Q: What does GGA-PBEsol give for Zr2Cu2Zn (space group P4/mbm)?
A: The calculated bandgap energy is 0.00 eV.